According to r2SCAN meta-GGA, Na4V2O7 (#15) has a magnetic moment of 0.0 μ_B/atom.

At the r2SCAN meta-GGA level, Co2Ni3Al4 (#65) shows a magnetic moment of 0.4 μ_B/atom.